Calculated properties

transition-state theory on r2SCAN+rVV10 (no better than guessing on published processes) run on bare W(110) versus amorphous Si3N4 with 4.3 NH2 and 4.3 NH per nm², initial uptake of tetrakis(dimethylamido)hafnium after the inhibitor 1-hexyne (100 Pa; a layer with a one-molecule gap in each cell wherever it stays), precursor gas at 10 Pa (remark: this method missed its lab check on sticking probabilities; first steps on ideal surfaces, not a film's selectivity; one patch of a glass that a learned potential made; the slab has a lower form; this approach missed its lab check on selectivity; uptake on W(110) is rough) finished: log10(R_W(110)/R_Si3N4) for uptake at 150 °C = -20.6, log10(R_W(110)/R_Si3N4) for uptake at 250 °C = -17.0, log10(R_W(110)/R_Si3N4) for uptake at 350 °C = -14.4